DFT results

At the rev-vdW-DF2 level, H2O2 adsorbed on Rh(111) precovered with 1.9 (EtCp) per nm² (1.57 nm² cell) shows a shortest adsorbate-to-substrate O–Rh bond distance of 2.28 Å, a d_max(O-H) within the adsorbate of 1.00 Å and a d_O–O of the adsorbed species of 1.50 Å.